DFT (r2SCAN) run on monoclinic Cs3BS3 (P21/c, no. 14) finished: modulus of rigidity (G) = 6 GPa, Young's modulus E = 16 GPa
DFT (r2SCAN) run on CaYGa4 (P6/mmm) finished: modulus of rigidity (G) = 50 GPa, Young's modulus E = 119 GPa
r²SCAN+rVV10 run on orthorhombic SnGeSe2 (Pmc21, no. 26) finished: modulus of rigidity (G) = 21 GPa, Young's modulus E = 50 GPa
r²SCAN+U+rVV10 run on monoclinic thallium metavanadate (P21/m, no. 11) finished: modulus of rigidity (G) = 22 GPa, Young's modulus E = 55 GPa
DFT (r2SCAN) run on orthorhombic RaHfN2 (Pbca, no. 61) finished: modulus of rigidity (G) = 37 GPa, Young's modulus E = 95 GPa
r²SCAN+rVV10 run on rhombohedral Nb7S12F (R3, no. 146) finished: modulus of rigidity (G) = 45 GPa, Young's modulus E = 111 GPa
DFT (r2SCAN) run on tetragonal YRu2P2 (I4/mmm, no. 139) finished: modulus of rigidity (G) = 107 GPa, Young's modulus E = 266 GPa
DFT (r2SCAN) run on rhombohedral hafnium(IV) nitride (R-3m, no. 166) finished: modulus of rigidity (G) = 88 GPa, Young's modulus E = 232 GPa
DFT (r2SCAN) run on monoclinic Ta12Au6N5 (C2/m, no. 12) finished: modulus of rigidity (G) = 79 GPa, Young's modulus E = 213 GPa
DFT (PBEsol) run on hexagonal Co3Ge (P-6m2, no. 187) finished: modulus of rigidity (G) = 90 GPa, Young's modulus E = 233 GPa
DFT (r2SCAN) run on hexagonal indium(I) selenide (P63/mmc, no. 194) finished: modulus of rigidity (G) = 13 GPa, Young's modulus E = 34 GPa
DFT (r2SCAN) run on HfZr2GeO8 (I-42m) finished: modulus of rigidity (G) = 70 GPa, Young's modulus E = 191 GPa
r²SCAN+rVV10 run on trigonal B4AsP3 (P3m1, no. 156) finished: modulus of rigidity (G) = 164 GPa, Young's modulus E = 369 GPa
DFT (r2SCAN) run on tetragonal CaBe2N2 (I4/mcm, no. 140) finished: modulus of rigidity (G) = 70 GPa, Young's modulus E = 175 GPa
DFT (r2SCAN) run on tetragonal FeCoGa2 (P4/mmm, no. 123) finished: modulus of rigidity (G) = 47 GPa, Young's modulus E = 128 GPa
r²SCAN+U run on tetragonal Nb3Cu2Tl2 (P4/mmm, no. 123) finished: modulus of rigidity (G) = 24 GPa, Young's modulus E = 67 GPa
DFT (r2SCAN) run on orthorhombic Na3GaSiO5 (Pna21, no. 33) finished: modulus of rigidity (G) = 35 GPa, Young's modulus E = 89 GPa
DFT (r2SCAN) run on cubic PdSn2 (Fm-3m, no. 225) finished: modulus of rigidity (G) = 24 GPa, Young's modulus E = 67 GPa
DFT (r2SCAN) run on tetragonal Rh2InAl (P4/mmm, no. 123) finished: modulus of rigidity (G) = 83 GPa, Young's modulus E = 218 GPa
r²SCAN+rVV10 run on triclinic BiTcO5 (P-1, no. 2) finished: modulus of rigidity (G) = 16 GPa, Young's modulus E = 40 GPa
r²SCAN+rVV10 run on triclinic Be7H4Te5 (P1, no. 1) finished: modulus of rigidity (G) = 38 GPa, Young's modulus E = 91 GPa
DFT (r2SCAN) run on TaAl3 (Pm-3m) finished: modulus of rigidity (G) = 72 GPa, Young's modulus E = 183 GPa
r²SCAN+rVV10 run on triclinic W2MoTe4 (P-1, no. 2) finished: modulus of rigidity (G) = 17 GPa, Young's modulus E = 46 GPa
DFT (r2SCAN) run on monoclinic Ca2PbSnSi2O10 (P21/m, no. 11) finished: modulus of rigidity (G) = 50 GPa, Young's modulus E = 131 GPa
DFT (r2SCAN) run on orthorhombic TiGe2O6 (Pnnm, no. 58) finished: modulus of rigidity (G) = 138 GPa, Young's modulus E = 349 GPa
r²SCAN+rVV10 run on tetragonal In7AsP6 (I-4m2, no. 119) finished: modulus of rigidity (G) = 33 GPa, Young's modulus E = 85 GPa
DFT (r2SCAN) run on triclinic HgIn32Sn8S31 (P1, no. 1) finished: modulus of rigidity (G) = 18 GPa, Young's modulus E = 45 GPa
DFT (r2SCAN) run on hexagonal Cs2ZrTi3O9 (P63/m, no. 176) finished: modulus of rigidity (G) = 26 GPa, Young's modulus E = 68 GPa
DFT (r2SCAN) run on Ta3V2BeSi3 (Pnma) finished: modulus of rigidity (G) = 93 GPa, Young's modulus E = 242 GPa
r²SCAN+rVV10 run on orthorhombic K5(CN2)2(NH2) (Pccn, no. 56) finished: modulus of rigidity (G) = 11 GPa, Young's modulus E = 30 GPa
r²SCAN+rVV10 run on Ac3SnC (Pm-3m) finished: modulus of rigidity (G) = 37 GPa, Young's modulus E = 92 GPa
DFT (r2SCAN) run on Zr5Ge3Te (Cmcm) finished: modulus of rigidity (G) = 77 GPa, Young's modulus E = 191 GPa